ωB97M-V//ωB97X-D3(BJ) predicts that gaseous Ga(OH2)⁻ (in loosely held pieces, anion of: aquagallium) has a ground-state spin multiplicity (2S + 1) of 3.

ωB97M-V//ωB97X-D3(BJ) predicts that gaseous CuH(acac) (acac: acetylacetonate) has a spin multiplicity of the ground state of 2.

ωB97M-V//ωB97X-D3(BJ) predicts that gaseous InCl(AsH3) (name: (arsine)chloroindium) has a ground-state spin multiplicity (2S + 1) of 1.

ωB97M-V//ωB97X-D3(BJ) predicts that gaseous HfMe(NMe2)2⁻ (anion of: bis(dimethylamido)(methyl)hafnium) has a ground-state spin multiplicity (2S + 1) of 1.

ωB97M-V//ωB97X-D3(BJ) gives gaseous PS2⁺ (rearranged, cation of: phosphorus disulfide) a ground-state spin multiplicity (2S + 1) of 1.

ωB97M-V//ωB97X-D3(BJ) predicts that gaseous Rh(acac)3⁻ (anion of: tris(acetylacetonato)rhodium) has a ground-state spin multiplicity (2S + 1) of 2.

ωB97M-V//ωB97X-D3(BJ) predicts that gaseous Ru(EtCp)Et (name: ethyl(ethylcyclopentadienyl)ruthenium) has a ground-state spin multiplicity (2S + 1) of 1.

ωB97M-V//ωB97X-D3(BJ) gives gaseous OsMe2⁻ (anion of: dimethylosmium) a ground-state spin multiplicity (2S + 1) of 4.

ωB97M-V//ωB97X-D3(BJ) gives gaseous BH2(AsH3)⁻ (rearranged, anion of: (arsine)dihydridoboron) a ground-state spin multiplicity (2S + 1) of 1.

ωB97M-V//ωB97X-D3(BJ) gives gaseous RhCl2I a spin multiplicity of the ground state of 3.

ωB97M-V//ωB97X-D3(BJ) predicts that gaseous RhCl⁺ (cation of: rhodium monochloride) has a ground-state spin multiplicity (2S + 1) of 4.

ωB97M-V//ωB97X-D3(BJ) gives gaseous CrOCl (name: chlorooxochromium) a ground-state spin multiplicity (2S + 1) of 4.

ωB97M-V//ωB97X-D3(BJ) predicts that gaseous CrS2⁺ (rearranged, cation of: chromium disulfide) (remark: spin-contaminated) has a ground-state spin multiplicity (2S + 1) of 4.

ωB97M-V//ωB97X-D3(BJ) predicts that gaseous Mo(NMe2)4⁻ (anion of: tetrakis(dimethylamido)molybdenum) (remark: the ion is at best metastable) has a ground-state spin multiplicity (2S + 1) of 2.

ωB97M-V//ωB97X-D3(BJ) gives gaseous Mo(SiH3)Br3 a spin multiplicity of the ground state of 3.

ωB97M-V//ωB97X-D3(BJ) predicts that gaseous HfI(NMe2)2⁺ (cation of: bis(dimethylamido)iodohafnium) has a ground-state spin multiplicity (2S + 1) of 1.